Computed values

r2SCAN run on amorphous phase of In-Ga-Zn-O with 5:1:6 cation stoichiometry, Zn atom (bonded to 4 O; 3.15 Å from the defect) at an O vacancy holding one H (charge -1; as H on metal; the missing O was bonded to 3 In and 1 Zn; nearest metals Zn at 1.7 Å, In at 1.9 Å, In at 2.7 Å, Zn at 3.1 Å and In at 3.2 Å) (remark: such values missed their lab check; a learned potential made the glass; metals trap two of the electrons, and in HSE06 such forms are almost never as stable as charge +1) finished: quadrupole coupling C_Q of ⁶⁷Zn = -16.0 MHz, field-gradient asymmetry η = 0.88
r2SCAN with semicore states run on amorphous In-Ga-Zn oxide (In:Ga:Zn = 3:2:1), Zn atom (bonded to 4 O at 1.91 to 2.02 Å), defect-free, quenched sample 4 (remark: such values missed their lab check; a learned potential made the glass) finished: quadrupole coupling C_Q of ⁶⁷Zn = -16.8 MHz
LAK on r2SCAN geometries run on amorphous phase of In-Ga-Zn-O with 2:1:3 cation stoichiometry, Zn atom (neighbours O at 1.98, 2.16, 2.17, 2.25 and 2.37 Å; H at 1.74 Å; nearest metal Zn at 2.48 Å; 1.74 Å from the defect) at an O vacancy holding one H (charge +1; as H on metal; the missing O was bonded to 1 In, 1 Ga and 2 Zn; nearest metals Zn at 1.8 Å, Zn at 1.9 Å, In at 2.2 Å, Ga at 2.3 Å and Zn at 3.4 Å) (remark: such values missed their lab check; a learned potential made the glass; the sign means little, as η is near 1) finished: quadrupole coupling C_Q of ⁶⁷Zn = 9.4 MHz, field-gradient asymmetry η = 0.99
HSE06 on r2SCAN geometries run on a-Ga-Zn-O (cation ratio Ga:Zn = 1:5), Zn atom (bonded to 4 O; 1.80 Å from the defect) at an O vacancy (charge +2; the missing O was bonded to 1 Ga and 3 Zn; nearest metals Zn at 1.8 Å, Zn at 2.1 Å, Zn at 2.3 Å, Ga at 2.5 Å and Zn at 3.2 Å) (remark: such values missed their lab check; a learned potential made the glass) finished: quadrupole coupling C_Q of ⁶⁷Zn = 19.4 MHz
r2SCAN run on a-Ga-Zn-O (cation ratio Ga:Zn = 1:1), Zn atom (bonded to 4 O; 3.60 Å from the defect) at interstitial H (charge -1; as a hydroxyl; nearest metals Zn at 2.4 Å, Ga at 2.5 Å, Ga at 2.6 Å, Zn at 2.6 Å and Ga at 2.9 Å) (remark: such values missed their lab check; a learned potential made the glass; metals trap two of the electrons) finished: quadrupole coupling C_Q of ⁶⁷Zn = -16.2 MHz, field-gradient asymmetry η = 0.89
r2SCAN run on a-In-Zn-O (cation ratio In:Zn = 1:2), Zn atom (bonded to 4 O; to 5 O without the defect; 3.44 Å from the defect) at interstitial H (charge -1; as a hydroxyl; nearest metals Zn at 2.4 Å, Zn at 2.4 Å, In at 2.6 Å, In at 2.7 Å and Zn at 2.7 Å) (remark: such values missed their lab check; a learned potential made the glass; it may ionize in a larger cell; metals trap two of the electrons, and in HSE06 such forms are almost never as stable as charge +1; includes a lasting rearrangement of the glass) finished: quadrupole coupling C_Q of ⁶⁷Zn = -16.5 MHz, field-gradient asymmetry η = 0.46
HSE06 on r2SCAN geometries run on amorphous phase of In-Ga-Zn-O with 1:1:2 cation stoichiometry, Zn atom (bonded to 3 O; to 4 O without the defect; 1.72 Å from the defect) (the higher in coupling of 2 such) at an O vacancy (charge 0; the missing O was bonded to 1 Ga and 3 Zn; nearest metals Ga at 1.4 Å, Zn at 1.7 Å, Zn at 1.7 Å, Zn at 2.3 Å and Zn at 3.3 Å) (remark: such values missed their lab check; a learned potential made the glass) finished: quadrupole coupling C_Q of ⁶⁷Zn = 26.2 MHz
LAK on r2SCAN geometries run on a-In-Zn-O (cation ratio In:Zn = 1:5), Zn atom (bonded to 4 O at 1.95 to 2.04 Å), non-defective cell, melt-quench realization 3 (remark: such values missed their lab check; a learned potential made the glass) finished: quadrupole coupling C_Q of ⁶⁷Zn = 16.3 MHz
LAK on r2SCAN geometries run on a-Ga-Zn-O (cation ratio Ga:Zn = 1:2), Zn atom (bonded to 4 O; 3.81 Å from the defect) at an O vacancy (charge 0; the missing O was bonded to 1 Ga and 3 Zn; nearest metals Zn at 1.4 Å, Ga at 1.7 Å, Zn at 1.9 Å, Zn at 2.4 Å and Zn at 3.4 Å) (remark: such values missed their lab check; a learned potential made the glass) finished: quadrupole coupling C_Q of ⁶⁷Zn = -11.6 MHz
HSE06 on r2SCAN geometries run on amorphous In-Zn oxide (In:Zn = 1:3), Zn atom (bonded to 3 O; to 4 O without the defect; 2.46 Å from the defect) at an O vacancy holding one H (charge +1; as H on metal; the missing O was bonded to 1 In and 3 Zn; nearest metals Zn at 1.7 Å, Zn at 2.2 Å, In at 2.2 Å, Zn at 2.5 Å and Zn at 3.2 Å) (remark: such values missed their lab check; a learned potential made the glass) finished: quadrupole coupling C_Q of ⁶⁷Zn = 51.5 MHz
HSE06 on r2SCAN geometries run on a-In-Zn-O (cation ratio In:Zn = 2:1), Zn atom (bonded to 4 O; 3.79 Å from the defect) at interstitial H (charge -1; as H on metal; nearest metals In at 1.8 Å, In at 2.1 Å, In at 2.4 Å, Zn at 3.0 Å and Zn at 3.1 Å) (remark: such values missed their lab check; a learned potential made the glass; usually not the lowest form at this charge) finished: quadrupole coupling C_Q of ⁶⁷Zn = 23.5 MHz
r2SCAN run on a-In-Zn-O (cation ratio In:Zn = 1:1), Zn atom (bonded to 4 O; 2.89 Å from the defect) at interstitial H (charge -1; as H on metal; nearest metals In at 1.8 Å, In at 1.9 Å, Zn at 2.9 Å, Zn at 3.0 Å and Zn at 3.2 Å) (remark: such values missed their lab check; a learned potential made the glass; usually not the lowest form at this charge) finished: quadrupole coupling C_Q of ⁶⁷Zn = 24.6 MHz, field-gradient asymmetry η = 0.27